At the HSE06 level, C₄S₆ [P2₁/c, No. 14] shows a theoretical minimum direct band gap of 2.39 eV.
At the r2SCAN level, ScNi₃Be₂ [P6/mmm, No. 191] shows a net magnetization of 0.0 μB per atom.
According to r2SCAN, beta-nickel pyroarsenate [C2/m, No. 12] has a theoretical density of 4.97 g cm⁻³ and an atomisation energy per atom of 4.45 eV atom⁻¹.
According to r2SCAN, SrGeN₂ [I4̄2d, No. 122] has a theoretical minimum direct band gap of 3.23 eV.
According to HSE06, HgBrCl [Cmc2₁, No. 36] has a theoretical minimum direct band gap of 3.70 eV.
According to r2SCAN, (H3O)Cs3(SO4)2·H2O [P1] has a net magnetization of 0.0 μB per atom.
According to r2SCAN, ThNiRuB2 [C2/c] has an E_form of -0.5 eV atom⁻¹.
At the r2SCAN level, Tl4Ca3Mn2S7 [P3m1] shows an E_form of -1.3 eV atom⁻¹.
At the r2SCAN level, Ce₂Ni₂Zn [Immm, No. 71] shows a theoretical density of 8.24 g cm⁻³, an energy above the convex hull of competing phases of 71 meV atom⁻¹, an atomisation energy per atom of 4.06 eV atom⁻¹ and a DOS at E_F of 1.27 per eV per atom.
At the r2SCAN level, YTa₄C₅ (001) [I4/m, No. 87] shows a WF of 3.0 eV.
According to HSE06, Li₃ZnInGe₂ [R3m, No. 160] has a theoretical minimum direct band gap of 0.36 eV.
At the r²SCAN with spin-orbit coupling level, PdICl [Pca2₁, No. 29] shows a VB-edge spin splitting Δ_v from r2SCAN of 6 meV, a r2SCAN Rashba coefficient α_R at the valence band maximum of 0.14 eV Å, a fraction of the valence-band-edge spin texture along a single axis (r2SCAN) of 54 %, an overall single-axis fraction of the VBM spin texture (r2SCAN) of 54 % and a conduction-band-edge spin splitting calculated with r²SCAN of 23 meV.